WC gives Zn₂Hg₄SeTe₅ (space group Cm) (remark: doubtful: it includes the strain energy of another functional's geometry) a formation energy of -0.19 eV atom⁻¹.

hybrid DFT (HSE06) predicts that SnLi₂Te₃ (space group Cm) (ordered Imm2 structure) has a cell volume per atom of 32.4 Å3/atom.